Simulation summary

amorphous InGaZnO4 (cooled at 270 K/ps), In atom (bonded to 6 O; to 5 O without the defect; 2.59 Å from the defect) at interstitial H (charge -1; as a hydroxyl; nearest metals Zn at 2.4 Å, Zn at 2.4 Å, In at 2.5 Å, Ga at 2.6 Å and In at 2.6 Å) by DFT-r2SCAN (remark: not checked against measurements; a learned potential made the glass; metals trap two of the electrons, and in HSE06 such forms are almost never as stable as charge +1; without the cell's charged background, about 0.2 eV higher per unit of positive charge; with the core hole its sign may differ) => In 1s BE shift (initial state only) vs. mean In BE of the defect-free film -0.07 eV, In 1s BE shift (initial state only, same atom, defective minus pristine) 0.23 eV